First-principles data

At the r2SCAN level, the (30-32) face of Ge1 Ni3 Pt3 Si2 (space group P-62m, hexagonal) (spin-paired calculation) shows a surface formation energy of 1.57 J/m². At the r2SCAN level, Ba4PbO6 (space group R-3c) shows an atomic volume of 18.7 Å³ per atom. At the r2SCAN level, Al3 B6 K1 O18 Sr4 (space group R-3, rhombohedral) shows an ε$_{elec}$ from r2SCAN of 2.92. At the HSE06 level, In3 Ir5 Pt1 S4 Sn1 (space group P2, monoclinic) shows a calculated smallest direct gap of 0.85 eV and a ρ of 11.47 g/cm³.